{"formula": "AuAlCl4", "sg": "C2/m", "case": "P = 2 GPa", "xc": "PBE+D3(BJ)", "atomic volume [Å³/atom]": 21.0}